First-principles data

According to DFT-PBEsol, the (110) surface of TaMn2Si [Fm-3m, No. 225] (film 4.1 angstroms in thickness) has a near-Fermi-level density of states (DOS, window half-width ≈ 0.2 eV) of 0.809 states/eV per atom, a spin polarization P close to the Fermi level of -33.57 % and a maximum spin magnetic moment on a single atom of 1.657 μ_B. At the DFT-HSE06 level, the (100) surface of BaPt2As2 [I4/mmm, No. 139] (film 8.9 angstroms in thickness) (remark: doubtful) shows a near-Fermi-level density of states (DOS, window half-width ≈ 0.2 eV) of 0.208 states/eV per atom.